{"formula": "monoclinic InNbSe2Te2", "sg": "P2/m", "case": "S_Te defect, 1 in 8", "xc": "PET-MAD-S 1.6 (machine-learned potential)", "remark": "doubtful: it includes the strain energy of another functional's geometry", "energy of substitution [eV]": -0.84}
{"formula": "rhombohedral HgZnC2O6", "sg": "R-3", "case": "Li_Hg defect, 1 in 4", "xc": "SevenNet-0 (machine-learned potential)", "energy of substitution [eV]": -2.70}
{"formula": "SiC", "sg": "R3m", "case": "Al substituting for Si, under -1% of biaxial strain in the (111) plane, 1 in 16", "xc": "PBE+D3(BJ)", "remark": "doubtful: it includes the strain energy of another functional's geometry", "energy of substitution [eV]": 1.78}
{"formula": "orthorhombic FeNbO4 (iron(III) niobate)", "sg": "Cmmm", "case": "F_O defect (next to 1 Fe and 2 Nb), 1 in 24", "xc": "DFT-PBE", "energy of substitution [eV]": -1.04}
{"formula": "orthorhombic Y2Sc3In2N7", "sg": "Imm2", "case": "Zr_In defect (site 1 of 2), 1 in 4", "xc": "DFT-PBE", "energy of substitution [eV]": -4.18}
{"formula": "trigonal Ga3AlN4", "sg": "P3m1", "case": "P_N defect (site 1 of 4), 1 in 16", "xc": "DFT-PBEsol", "energy of substitution [eV]": 3.16}
{"formula": "monoclinic SnSi2Ge3", "sg": "Cm", "case": "C_Ge defect (next to 2 Si and 2 Sn), under +2.4% of biaxial strain in the (001) plane, 1 in 15", "xc": "DFT-PBE", "remark": "doubtful", "energy of substitution [eV]": 1.85}
{"formula": "Ge3Si", "sg": "R-3m", "case": "Al substituting for Si, 1 in 8", "xc": "DFT (r2SCAN)", "remark": "doubtful: it includes the strain energy of another functional's geometry", "energy of substitution [eV]": 0.45}
{"formula": "Zr3Ti2Si3", "sg": "P63/mcm", "case": "Ag substituting for Ti, 1 in 8", "xc": "DFT (r2SCAN)", "energy of substitution [eV]": 2.30}
{"formula": "rhombohedral Ru4Ge3Si", "sg": "R3", "case": "Bi_Si defect, 1 in 4", "xc": "MACE-MPA-0 (machine-learned potential)", "energy of substitution [eV]": 2.67}
{"formula": "cubic BaSr", "sg": "Pm-3m", "case": "K_Ba defect, 1 in 16", "xc": "MACE-MPA-0 (machine-learned potential)", "energy of substitution [eV]": 0.34}
{"formula": "TiNbGe4", "sg": "C2", "case": "Mg substituting for Ti, 1 in 5", "xc": "PET-OMat-S (machine-learned potential)", "energy of substitution [eV]": 1.88}
{"formula": "LiCo2O4", "sg": "Imma", "case": "Cu substituting for Li, 1 in 4", "xc": "DFT-PBEsol", "energy of substitution [eV]": 2.11}
{"formula": "rhombohedral Sc2InGaO6", "sg": "R3", "case": "Cd_Ga defect, 1 in 4", "xc": "DFT-PBEsol", "energy of substitution [eV]": 3.92}
{"formula": "tetragonal LaYCu2Sb4", "sg": "P4mm", "case": "Ba_La defect, 1 in 4", "xc": "PET-MAD-S 1.6 (machine-learned potential)", "energy of substitution [eV]": 0.81}
{"formula": "monoclinic HfTiCl8", "sg": "P2", "case": "Zr_Ti defect, 1 in 4", "xc": "PET-OMat-S+D3(BJ) (machine-learned potential)", "energy of substitution [eV]": -1.33}
{"formula": "cubic Cd3ZnTe4", "sg": "P-43m", "case": "Cl_Te defect, 1 in 16", "xc": "PET-OMAD-S+D3(BJ) (machine-learned potential)", "energy of substitution [eV]": -0.33}
{"formula": "hexagonal NbWSe4", "sg": "P-6m2", "case": "Mo_W defect, 1 in 4", "xc": "rVV10", "energy of substitution [eV]": -0.42}
{"formula": "CaY2Te2Se2", "sg": "P2/m", "case": "Bi substituting for Se, 1 in 8", "xc": "DFT-PBE", "remark": "doubtful: it includes the strain energy of another functional's geometry", "energy of substitution [eV]": 3.36}
{"formula": "orthorhombic Nb2AsP", "sg": "Imm2", "case": "C_As defect, 1 in 9", "xc": "MACE-MPA-0 (machine-learned potential)", "energy of substitution [eV]": 2.15}
{"formula": "molybdenite (molybdenum disulfide)", "sg": "P63/mmc", "case": "Bi_Mo defect, 1 in 8", "xc": "MACE-MPA-0 (machine-learned potential)", "remark": "doubtful: it includes the strain energy of another functional's geometry", "energy of substitution [eV]": 6.07}
{"formula": "trigonal Zn6S5Se", "sg": "P3m1", "case": "Cd_Zn defect (site 5 of 6), 1 in 18", "xc": "DFT-PBEsol", "energy of substitution [eV]": 0.41}
{"formula": "MnB2", "sg": "P6/mmm", "case": "Co substituting for Mn, 1 in 8", "xc": "DFT-PBEsol", "energy of substitution [eV]": 1.22}
{"formula": "WC-type NbN", "sg": "P-6m2", "case": "P substituting for N, 1 in 18", "xc": "DFT-PBEsol", "energy of substitution [eV]": 2.85}
{"formula": "AgLi5AlSn", "sg": "R3m", "case": "Mg substituting for Ag, 1 in 4", "xc": "DFT-PBE", "remark": "doubtful: it includes the strain energy of another functional's geometry", "energy of substitution [eV]": 0.15}
{"formula": "fluorite-type platinum dialuminide", "sg": "Fm-3m", "case": "In_Al defect, 1 in 16", "xc": "DFT-PBE", "remark": "doubtful: it includes the strain energy of another functional's geometry", "energy of substitution [eV]": 1.07}
{"formula": "monoclinic Ge2N2O", "sg": "Cm", "case": "P_O defect, 1 in 6", "xc": "DFT-PBEsol", "energy of substitution [eV]": 4.49}
{"formula": "WTaCuAl5", "sg": "P4/mmm", "case": "Zn substituting for Cu, 1 in 4", "xc": "PET-MAD-S 1.6 (machine-learned potential)", "energy of substitution [eV]": -0.58}
{"formula": "WMoS2Te2", "sg": "P3m1", "case": "Bi substituting for Te (site 1 of 4), 1 in 12", "xc": "SevenNet-0+D3(BJ) (machine-learned potential)", "energy of substitution [eV]": 0.76}
{"formula": "hexagonal antiperovskite NaBa3N", "case": "C_N defect, 1 in 6", "xc": "DFT (r2SCAN)", "energy of substitution [eV]": 2.78}
{"formula": "triclinic Ge3Sc2Se3Te3", "sg": "P-1", "case": "S_Se defect (6-fold site), 1 in 9", "xc": "DFT (LDA)", "energy of substitution [eV]": -0.23}
{"formula": "triclinic Hf3TiN4", "sg": "P-1", "case": "vanadium-on-Hf substitution (site 2 of 2), under +1.5% of biaxial strain in the (010) plane ({110} on the underlying cubic axes), 1 in 12", "xc": "DFT-PBE", "remark": "doubtful", "energy of substitution [eV]": 1.73}